Sn4GeSiC2 in Pm
functional: PET-MAD-S 1.6 (machine-learned potential)
mean atomic volume: 22.3 Å^3/atom

Al2CO in R-3m
functional: MACE-MPA-0 (machine-learned potential)
formation energy from the elements: -1.25 eV/atom

Y3Pt2Au3 in P-62m, No. 189
functional: SevenNet-0 (machine-learned potential)
lowest zone-center optical phonon frequency (negative if imaginary): 37.61 cm-1

V4Co5Sb5 in I-4, No. 82, (100) in-plane biaxial strain of +2%
functional: PET-OMat-S (machine-learned potential)
mean atomic volume: 17.5 Å^3/atom

Al6Pb5 in R-3c, No. 167
functional: PBEsol
second-order elastic constant C44: 16.15 GPa
ν_H: 0.320
polycrystalline P-wave velocity: 3.130 km/s
transverse acoustic velocity v_T in polycrystalline form: 1.610 km/s
Debye temperature from elastic constants: 180.3 K

WTi2Mo2C5 in R3m, -2.4% biaxial strain in the (0001) plane
functional: MS0
DOS near E_F (about ±0.2 eV): 0.410 states/eV per atom

Ti2FeIr2PdZnGa in I212121, +2.4% uniaxial strain along [100]
functional: SevenNet-l3i5 (machine-learned potential)
mean atomic volume: 14.2 Å^3/atom

Ta3Ag in Pm-3n, No. 223
functional: r²SCAN
bulk modulus K: 196 GPa